Simulation summary

crystal; symmetry; system; theory; remark; result
Ir(hfac)(ads) → Ir(CF₃C(O)CC(CF₃)O)(ads) + H(ads) on Ir(100); -; hfac: hexafluoroacetylacetonate; harmonic transition-state theory on r2SCAN+rVV10//rev-vdW-DF2; the same calculation in rev-vdW-DF2 missed its lab check on barriers; "log10 of the forward rate constant in s⁻¹ (200 °C) 5.9; log10 of the forward rate constant in s⁻¹ (300 °C) 7.3; log10 of the forward rate constant in s⁻¹ (400 °C) 8.3; log10 of the backward rate constant in s⁻¹ (300 °C, per site at unit coverages) 2.3"
clean Ta(110); -; "reaction Et* → CH2=CH2* + H* (ligand's decomposition on a metal; following C2H6 → Et* + H), 1.23 nm² cell"; r2SCAN+rVV10; -; "zero-point correction to the activation barrier -0.14 eV; zero-point correction to the reaction energy -0.12 eV"
monoclinic ZrO₂; P2₁/c; defect pair of a N-on-O substitution and a N-on-O substitution, charge +2, spin 1, on the O site with 3 Zr at a mean 2.09 Å and the O site with 3 Zr at a mean 2.09 Å, about C1 symmetry, nucleus: O with 3 Zr at 2.04 to 2.14 Å, 3.29 Å from the atom with the most spin; HSE; the ground state is unsure; "principal ¹⁷O hyperfine value (smallest in size) -1.54 MHz; principal ¹⁷O hyperfine value (middle in size) -1.65 MHz; principal ¹⁷O hyperfine value (largest in size) -7.34 MHz; core-polarization part of the isotropic ¹⁷O hyperfine coupling 1.41 MHz"
Si–O bond cleavage in Si(OSiH₃)(OH)₂-OSiH₃ (a cluster model of SiO₂) by OH⁻ in aqueous solution; -; 4 further explicit waters, etchant at 1 mol/L, associative path; ωB97M-V/C-PCM//B3LYP-D4; "this method missed its lab check; the change with temperature is unreliable"; log10 of the Eyring rate per bond in s⁻¹ (80 °C, 1 mol/L of etchant) 3.8